1. ordered Ge$_{1.5}$Si$_{1.5}$N$_{4}$ (space group #174), neutral vacancy on the Si sublattice, 28-atom simulation cell: GGA-PBE (remark: doubtful: the moment doesn't fit the electron count, so bands are partly filled on this k-mesh) net spin moment of the cell 2.496 μB, largest spin moment on one atom 0.642 μB
2. GaSe, neutral Ga-on-Se antisite in a sheet, Ga-rich environment, 36 atoms per supercell: PET-OMat-S+D3(BJ) (machine-learned potential) formation energy 1.96 eV
3. WCd$_{3}$N$_{4}$ (space group #31): GGA-PBEsol (remark: doubtful) hole mass (harmonic mean over directions) 1.279 m_e
4. rock-salt CeS, (110) surface, 16.1 Å thin film: GGA-PBE surface energy 1.22 J/m²